First-principles data

Formula & Space group & System & Theory & Remark & Surface energy [J/m2] & experimental value \\
\hline
SrGa2S4 & Fddd & (100) surface & r²SCAN & - & 0.5 & - \\
(100) O4 Pd1 Zn2 surface & P4122 & - & r²SCAN & - & 1.6 & - \\
C51O & R3 & (11-20) surface & r²SCAN & - & 4.3 & - \\
Na2Sn2W3O12 & I213 & (111) surface & r²SCAN & perhaps lowered by a distortion & 0.4 & - \\
(001) Cd4 Cl12 Cs1 Rb3 surface & Pm & - & r2SCAN+rVV10 & - & 0.3 & - \\
(114) Ge5 Y2 surface & Immm & - & r²SCAN & - & 0.8 & - \\
(311) H6 Ru1 Sn2 surface & Fm-3m & - & r2SCAN+rVV10 & - & 0.1 & - \\
(110) In1 K2 Nb1 O5 surface & Ima2 & - & r²SCAN & may be polar & 0.6 & - \\
MgSnSb2 & I-42d & (112) surface & r2SCAN+rVV10 & - & 0.6 & - \\
CaTa2O6 (calcium metatantalate) & Pmc21 & (010)-oriented surface & r²SCAN & - & 1.3 & - \\
Mg14Cd6Zn14TeSe35 & Cm & (11-1) surface & r²SCAN & may be polar & 0.6 & - \\
(20-1) Cr1 Rb2 Se3 surface & C2/m & - & r2SCAN+rVV10 & - & 0.3 & - \\
(100) Mo1 O8 Pb2 W1 surface & I-4 & - & r2SCAN+rVV10 & - & 0.6 & - \\
(01-11) C1 Hf1 Zr1 surface & P3m1 & - & r²SCAN & - & 1.9 & - \\
BiSbO3 & P21/c & (010) surface & r²SCAN & - & 0.1 & - \\
BiAsO3 & P2/c & (100) surface & r²SCAN & - & 0.1 & - \\
Ta (tantalum) & Im-3m & (211)-oriented surface & r2SCAN+rVV10 & - & 3.2 & Ta (Im-3m): mean surface energy 2.5 J/m² (solid-vapor, at the melting point) \\
(0001) Al3 Na1 surface & P63/mmc & - & r²SCAN & - & 0.5 & - \\
(211) Au1 N1 Ni3 surface & Pm-3m & - & r²SCAN & - & 1.9 & - \\
(10-14) Se1 Sr2 Te1 surface & R-3m & - & r²SCAN & - & 0.4 & - \\
La4O5Te & I-4 & (101) surface & r²SCAN & - & 0.9 & - \\
Pb2Ta2O7 (lead pyrotantalate) & P2/c & (100)-oriented surface & r²SCAN & - & 0.5 & - \\
(110) S1 Sb1 Sr1 Th1 surface & P4/nmm & - & r2SCAN+rVV10 & - & 0.7 & - \\
(11-1) Al5 Ni1 O9 surface & Cc & - & r2SCAN+U & - & 1.9 & - \\
(010) Na2 Pd2 Sb1 surface & Cmce & - & r2SCAN+rVV10 & - & 0.5 & - \\
(0001) Co3 Sc2 Si1 surface & P63/mmc & - & r²SCAN & - & 1.9 & - \\
(0001) Ag4 Al3 Cd2 surface & R-3m & - & PBEsol & - & 0.6 & - \\
(10-10) Ga2 Lu2 O7 Zn1 surface & P63mc & - & r²SCAN & - & 1.1 & - \\
(010) B4 Cr5 surface & Immm & - & r²SCAN & - & 2.5 & - \\
(113) Ac1 Si2 surface & P42/mmc & - & r2SCAN+rVV10 & - & 0.9 & - \\
(0001) Ga4 In2 Ni2 Pt1 surface & P-3m1 & NM calculation & r²SCAN & - & 0.7 & - \\
(111) Hf1 Ni4 Si2 surface & P42/mnm & NM calculation & r²SCAN & - & 2.4 & - \\